Computed values

When P-3m1 Mg3Sb2(10-11) on Fm-3m Mg2Sn(111) is calculated with r2SCAN+rVV10, the W_sep is 0.900 J m-2, the shortest distance across the interface is 2.85 Å and the potential step due to the interface dipole is 0.390 eV.